Computed values

When monoclinic Zn₄S₂SeTe [No. 6] ((001) in-plane biaxial strain of -0.8%) is calculated with HISS, the calculated lowest direct bandgap is 2.020 eV.
When tetragonal SrPt₂AlGe [No. 129] is calculated with DFT (PBEsol) (remark: without LO-TO splitting), the maximum zone-center phonon frequency (no LO-TO splitting) is 294 cm-1.
We ran HSE06 hybrid DFT on tetragonal Ru₂TiNiAl₄ [No. 99] and found that its V/N is 14 A^3/atom.
We ran DFT (PBEsol) on hexagonal cerium bromide [No. 176] and found that its lattice parameter a is 7.965 angstrom, its c is 4.288 angstrom, its ρ is 5.354 g/cm3 and its average nearest-neighbor distance is 3.008 angstrom. Experiment gives it a = 7.936, c = 4.435 Å (D0_19) and a density of 5.18 g/cm³ (hexagonal, 298 K).
We ran v2-sregTM on monoclinic Sn₂SSe₃ [No. 8] (ordered Cm structure with 50% unlike-atom pairs) and found that its calculated bandgap energy is 1.7 eV.
When TaRhCoZn [F-43m] is calculated with TM, the calculated bandgap energy is 0.0 eV.
We ran DFT (PBEsol) on rhombohedral PtPdSb₄ [No. 166] and found that its DOS within ~0.4 eV of E_F is 0.338 states/eV per atom and its total energy with respect to the P4/mmm-ordered phase is 0.721 meV atom⁻¹.
When hexagonal Mg₇Li [No. 187] is calculated with DFT (PBEsol), the DOS within ~0.2 eV of E_F is 0.381 states/eV per atom.